Computed values

V4CdO10 (Amm2), -0.75% uniaxial strain along [001] by HSE06 (remark: doubtful) -> computed energy gap 1.64 eV